Calculated properties

H_i in a-In-Ga-Sn-O (In:Ga:Sn = 4:1:1), Fermi energy at EC, chemical potential set by ½H2 / r2SCAN (remark: a learned potential made the glass; not checked against measurements) / standard deviation across samples of the minimum formation energy over all sites, charge +1: 0.09 eV / sample-to-sample standard deviation of the defect formation energy at the lowest-energy site (q = -1, only hydride configurations counted at q = -1): 0.18 eV